Simulation summary

gas-phase dissociative ionization e⁻ + HMe-amd → CH3NHCNCH3 + CH3⁺ + 2 e⁻, parent molecule: N,N'-dimethylacetamidine by r²SCAN-D4//ωB97X-D3(BJ) -> thermochemical threshold energy at 0 K 13.62 eV
monoclinic HfO₂(1̄11) hydroxylated to 2.3 bridged and 2.3 terminal OH groups/nm², surface O atom (bonded to 2 H and Hf; donating an H bond to O; 0.1 Å above the adsorbate-free surface's top heavy atom) beside intact adsorbed AlEt3, coverage 0.76 per nm² by r²SCAN+rVV10 (remark: a bond of the surface opens) -> shortest bond length O-H 0.96 Å, longest bond length O-H 1.00 Å, bond length O-Hf 2.25 Å, hydrogen-bond length from H to its acceptor (donated to O) 1.68 Å
gas-phase dissociative electron attachment e⁻ + PCl2(NEt2) → PCl(NEt2) + Cl⁻ by B2GP-PLYP-D3(BJ)//ωB97X-D3(BJ) (remark: not checked against measurements) -> thermochemical threshold energy at 0 K -0.07 eV
amorphous SiO₂ with a surface OH density of 4.1 nm⁻², F atom (bonded to Si of the surface) of reacted BF3 (split into BF2 (on O) and F (on Si)), coverage 0.69 per nm² by HSE06 ΔSCF on r²SCAN+rVV10 geometries (remark: not checked against measurements; one small patch, and a learned potential made the glass; the surface is metastable, as it has a lower form; other products may be lower) -> core-level F 1s binding-energy shift (relative to F bonded to B in gaseous BF3) -1.58 eV
amorphous TiO2 with 4.1 OH per nm², reaction O-H* + RuO4 → O-RuO3(OH)*, 1.46 nm² cell, gas at 10 Pa by transition-state theory on r²SCAN+rVV10 (remark: this method missed its lab check on sticking probabilities; one patch of a glass that a learned potential made; the product can fall back, so it assumes a further step that takes 1 s) -> log10 of the net rate per site in s⁻¹, ignoring competing reactions (150 °C) -15.3, log10 of the net rate per site in s⁻¹, ignoring competing reactions (250 °C) -15.0, log10 of the net rate per site in s⁻¹, ignoring competing reactions (350 °C) -14.8, log10 of the net rate per site in s⁻¹, ignoring competing reactions (450 °C) -14.6
reaction NH2* + NH* → NH3* + N* on Mo/N-terminated β-Mo2N(001) by optB88-vdW//rev-vdW-DF2 (remark: not checked against measurements; the program warned about an electronic state) -> reaction energy (each species adsorbed separately) 0.20 eV
GaN(0001), with NH2 on three in four of the top Ga atoms and NH3 on the rest, band of the torsion of NH2 bonded to Ga (the 4th highest in wavenumber of 4 such; 2 modes per cell), 1.0 nm² cell by GGA-PBEsol (remark: the slab has an unscreened polarization field; less sure, as it couples to atoms that were held) -> harmonic wavenumber (intensity-weighted mean) 363 cm-1
B on the Si site at the (110) twin boundary in MnP-type NiSi, 2.94 solute atoms per nm² by PBEsol + Landauer transport (remark: the same calculation in r2SCAN missed its lab check on pure metals' clean boundaries; may not be converged) -> specific resistance added to the clean boundary's 0.090 fΩ m², specific resistance 1.24 fΩ m², mean electron reflection probability 43.4 %, Landauer conductance per area 0.3493 ×10¹⁵ S/m²
the reaction cyclo[CH(Si)CHCHCHCH]* → (Cp)* + Si* on Si-terminated MnP-type RhSi(011) (axes b < a < c) by r²SCAN+rVV10//rev-vdW-DF2 (remark: the same calculation in rev-vdW-DF2 missed its lab check) -> activation barrier from the adsorbed reactant 0.43 eV
free-standing (0001) film of 6 cation layers cut from hexagonal (P-3m1) La2O3, indexed on a 3.9 × 3.9 × 6.1 Å cell, bare by HSE06 on r²SCAN+rVV10 geometries (remark: not checked against measurements; the k-mesh can miss a band edge) -> ionisation energy (mean of both faces) 6.34 eV, electron affinity (mean of both faces) 1.02 eV, computed band gap (counting any surface states) 5.32 eV
amorphous In-Ga-Zn-O (In:Ga:Zn = 1:1:4), O atom (of a hydroxyl; neighbours Zn at 1.99 Å (which has 4 O), Zn at 2.04 Å (5 O), Zn at 2.14 Å (5 O); H at 0.984 Å; 0.98 Å from the defect) at interstitial H (charge +1; as a hydroxyl; nearest metals Zn at 2.3 Å, Zn at 2.4 Å, Zn at 2.4 Å, Zn at 2.6 Å and Zn at 2.7 Å) by r²SCAN (remark: such values missed their lab check; a learned potential made the glass; includes a lasting rearrangement of the glass) -> quadrupole coupling C_Q of ¹⁷O -5.44 MHz, field-gradient asymmetry η 0.32
OH-terminated amorphous Al₂O₃ (7.2 OH nm⁻²), reaction O-H* + MoO2Cl2 → O-MoO2Cl* + HCl at a full inhibitor layer of butylphosphonic acid (bound by BuPO3H2 + OH* → PC4H10O3* + H2O; 5.4 per nm²), 1.11 nm² cell by rev-vdW-DF2//r²SCAN+rVV10 (remark: not checked against measurements; from a constrained structure, not a true saddle; one patch of a glass that a learned potential made; the reference layer relaxed to a lower form; the slab has a lower form) -> transition-state energy (relative to the separated reactants) 5.51 eV, activation barrier (from the adsorbed state) 5.82 eV
N occupying the oxygen site in a-InGaZnO₄ cooled from the melt at 270 K/ps, at an O site originally bonded to Ga at 1.84 Å, Zn at 1.98 Å, Zn at 2.15 Å, In at 2.20 Å by HSE (remark: a learned potential made the glass; not checked against measurements, and a related check on crystals missed; one site in one model) -> transition level above valence band (+1/-1) 1.36 eV
monoclinic HfO2(010) between TiN(001) electrodes with 3.7 more O per nm², O atom (bonded to 1 Ti at 1.93 Å and 2 Hf at 2.13 to 2.25 Å; 3.1 Å from the defect's centre; 2.1 Å into the monoclinic HfO2(010) from the electrode's outer plane) at O on N's site (in the electrode's outer plane) in a stack by r²SCAN ΔSCF (remark: atoms' shifts narrowly missed their lab check; one small model of the interface) -> core-level O 1s binding-energy shift (relative to the same atom without the defect) 0.05 eV
H-terminated Si(100)-(2×1) (one H per dimer atom), ordered monolayer of the alkene C8H8 (Si-H* + R-CH=CH2 → Si-CH2CH2R*, R = phenyl), 3.38 molecules per nm², 2 per cell by rev-vdW-DF2 (remark: this kind of calculation missed its lab check; such tilts were far too large) -> mean tilt of the tails from the surface normal 23.5 degrees
3C polytype of SiC (F-43m) in which tellurium substitutes for 0.926% of the carbon atoms (4.5×10²⁰ dopants per cm³), periodic array of neutral dopants, at the undoped r2SCAN lattice, no spin-orbit coupling by LAK on r²SCAN geometries (remark: not checked against measurements) -> shift of the valence band edge on doping (aligned at the host's cores) 0.006 eV, spectral weight kept by the valence band edge 96 %, share of the valence band edge on Te 2.8 %, shift of the conduction band edge on doping (aligned at the host's cores) -0.126 eV, spectral weight kept by the conduction band edge 97 %, share of the conduction band edge on Te 1.8 %